orthorhombic MoNaH₂F₈ (space group Cccm) by r2SCAN+U => total magnetic moment per atom 0.0 Bohr magnetons per atom
monoclinic PuMgF₅ (space group C2/c) by r2SCAN meta-GGA => total magnetic moment per atom 0.0 Bohr magnetons per atom